When CaAgIn4 [Cmcm, no. 63] is calculated with r2SCAN, the magnetization M is 0.00 μB/atom. When ScCo3Si2 [P6/mmm, no. 191] is calculated with r2SCAN, the magnetization M is 0.00 μB/atom. We ran r2SCAN on MnCo2Ga4 [Immm] and found that its magnetization M is 0.00 μB/atom. When Bi3In5Se12 [Ia-3d] is calculated with HSE06+D3, the magnetization M is 0.00 μB/atom. When LaIr6Si4 [P-6m2, no. 187] is calculated with r2SCAN, the magnetization M is 0.00 μB/atom. We ran HSE06 on BaGeTeO6 [P-6c2] and found that its magnetization M is 0.00 μB/atom. We ran r2SCAN on NiSc8Al7F48 [R-3, no. 148] (remark: the magnetic order is undecided) and found that its magnetization M is 0.05 μB/atom. When KCd(CO3)F [P-6c2] is calculated with r²SCAN+rVV10, the magnetization M is 0.00 μB/atom. We ran HSE06 on AgZnGaS3 [Cm, no. 8] and found that its magnetization M is 0.00 μB/atom. When Ba6IrO2 [C2/c, no. 15] is calculated with r2SCAN, the magnetization M is 0.07 μB/atom. When CuAu-I In0.5Al0.5As is calculated with r2SCAN, the magnetization M is 0.00 μB/atom. We ran r²SCAN+rVV10 on Ba3In2P4 [C2/c, no. 15] and found that its magnetization M is 0.00 μB/atom.